Computed values

Calculations on rhombohedral cesium rubidium scandium sulfide (Cs3RbSc4S8) (R3m, no. 160) with r2SCAN yield an alloy formation enthalpy from the R3m parent compounds CsScS2 and RbScS2 of 3.791 meV/atom.
With SG4, we obtain for monoclinic cesium rubidium scandium sulfide (CsRbSc2S4) (Pm, no. 6) (remark: doubtful: it includes the strain energy of another functional's geometry) an alloy formation enthalpy from the R3m parent compounds CsScS2 and RbScS2 of 4.236 meV/atom.